{"compound": "bare monoclinic HfO2(-111)", "system": "O atom (bonded to C, and to Hf of the surface) of intact adsorbed HCOOH, coverage 0.76 per nm²", "method": "PBEsol ΔSCF on r2SCAN+rVV10 geometries", "remark": "not checked against measurements; at best metastable, as a reacted form is lower", "core-level O 1s binding-energy shift (relative to O bonded to C in gaseous HCOOH) [eV]": -2.50}